Computed values

r2SCAN gives an O atom (bonded to 1 In, 1 Ga and 2 Zn at 1.84 to 2.15 Å) in amorphous InGaZnO4 with a low mass density of 5.53 g cm⁻³ (quenched structure 3, no defects) (remark: such values missed their lab check; a learned potential made the glass; the sign means little, as η is near 1) a ¹⁷O quadrupole coupling C_Q (eQV_zz/h) of 2.65 MHz and an asymmetry parameter η of the electric field gradient tensor of 0.90.